Be diffusion along the coincidence interface of Rh(111) with Al-terminated α-Al2O3(0001), matched at 3:1 surface cells, rotated by 30°, Al2O3 strained by -2.2% and -2.2% / DFT-PBEsol (remark: the same calculation in r2SCAN missed its lab check; an idealized interface; the cell's two interfaces act on each other across the thin layer) / excess energy of Be on a substitutional site over the most favorable Be configuration there 1.26 eV / energy difference between the Be interstitial or interstitialcy and the most stable state of Be there 0.00 eV